First-principles data

1. cubic K2Sr3Si8 (P-43m, no. 215): HSE06 theoretical Eg 1.44 eV
2. monoclinic BaCaVO(PO4)2 (P2_1/c, no. 14): r2SCAN+U E_f -2.99 eV atom⁻¹
3. orthorhombic Fe5Ni5Si6 (Amm2, no. 38): PBEsol density 7.03 g cm⁻³, energy relative to competing phases 94 meV/atom, DOS at the Fermi level 0.53 per eV per atom
4. orthorhombic Cd2AlAsS2 (Imm2, no. 44): r2SCAN+rVV10 E_f -0.76 eV atom⁻¹
5. trigonal ThZr2Se3S3 (P31m, no. 157): r2SCAN+rVV10 mean atomic volume 25.9 Å3/atom
6. CaCd7Al4As4S8 (R3m): r2SCAN+rVV10 mean atomic volume 22.9 Å3/atom
7. rhombohedral Rb13Fe17O32 (R3, no. 146): r2SCAN+U mean atomic volume 17.2 Å3/atom
8. orthorhombic ZrPdB (Cmcm, no. 63): r2SCAN density 8.40 g cm⁻³, energy relative to competing phases 101 meV/atom, E_coh 6.16 eV atom⁻¹, DOS at the Fermi level 0.41 per eV per atom